Computed values

When La3YV4O16 (space group C222) is calculated with r²SCAN shifted to the HSE06 gap, the refractive index na at 589 nm is 2.17, the refractive index along the b axis at 589 nm is 2.00 and the refractive index for 589 nm light polarised parallel to the c-axis is 2.00.
When potassium calcium cadmium phosphide (K2CaCdP2) (space group Ibam) is calculated with r²SCAN+rVV10 shifted to the HSE06 gap, the refractive index na at 589 nm is 2.98, the refractive index along the b axis at 589 nm is 2.83 and the refractive index for 589 nm light polarised parallel to the c-axis is 3.18.
When orthorhombic sodium tetrafluoroborate is calculated with r²SCAN shifted to the HSE06 gap, the refractive index na at 589 nm is 1.32, the refractive index along the b axis at 589 nm is 1.33 and the refractive index for 589 nm light polarised parallel to the c-axis is 1.32. When NaBF4 (Cmcm) is measured, the refractive index is 1.3012 (orthorhombic, at 589 nm, middle principal value) and the refractive index is 1.301 (at 589 nm, least principal value).
We ran r²SCAN+rVV10 shifted to the HSE06 gap on Tl3Ge2Cl7 (space group I4/mmm) and found that its no(589 nm) is 2.59 and its refractive index for 589 nm light polarised parallel to the c-axis is 2.49.
We ran r²SCAN+rVV10 shifted to the HSE06 gap on C16H16ClNO3S (space group P21) and found that its refractive index at 589 nm for light polarized at 43° to a is 1.70, its refractive index along the b axis at 589 nm is 1.71 and its refractive index n for 589 nm light polarised at 29° to the c axis is 1.89.
When Sn2SeBrCl (space group P2/c) is calculated with r²SCAN+rVV10 shifted to the HSE06 gap, the refractive index along the b axis at 589 nm is 2.83, the refractive index n for 589 nm light polarised at 3° to the c axis is 3.18 and the n(589 nm) nearly ⊥ bc is 3.35.
When cobalt uranium oxide (Co3U2O8) (space group Pnnm) is calculated with r²SCAN+U shifted to the HSE06 gap, the refractive index na at 589 nm is 2.21, the refractive index along the b axis at 589 nm is 2.25 and the refractive index for 589 nm light polarised parallel to the c-axis is 2.13.
When MgNi2Fe3SbP6O24 (space group P1) is calculated with r²SCAN+U shifted to the HSE06 gap, the n (λ = 589 nm, E at 44° to b) is 1.76, the refractive index n for 589 nm light polarised at 57° to the c axis is 1.77 and the refractive index at 589 nm for light polarized at 25° to a is 1.77.
We ran r²SCAN shifted to the HSE06 gap on rubidium dysprosium holmium oxide (Rb3DyHo2O6) (space group C2/m) and found that its refractive index n for 589 nm light polarised normal to (001) is 1.81, its refractive index na at 589 nm is 1.88 and its refractive index along the b axis at 589 nm is 1.88.
When rubidium cobalt palladium bromide (RbCo2PdBr8) (space group P-1) is calculated with r²SCAN+U+rVV10 shifted to the HSE06 gap, the refractive index n for 589 nm light polarised at 30° to the c axis is 2.21, the refractive index at 589 nm for light polarized at 46° to a is 2.42 and the n (λ = 589 nm, E at 21° to b) is 2.66.
When Ba3Bi2RuO9 (space group P-1) is calculated with r²SCAN shifted to the HSE06 gap, the refractive index at 589 nm for light polarized at 7° to a is 2.85, the index of refraction at 589 nm almost perpendicular to the ab-plane is 2.95 and the n (λ = 589 nm, E at 8° to b) is 3.12.
We ran r²SCAN shifted to the HSE06 gap+SOC on Bi2OS2 (space group Cmc21) and found that its refractive index na at 589 nm is 4.77, its refractive index along the b axis at 589 nm is 4.31 and its refractive index for 589 nm light polarised parallel to the c-axis is 3.92.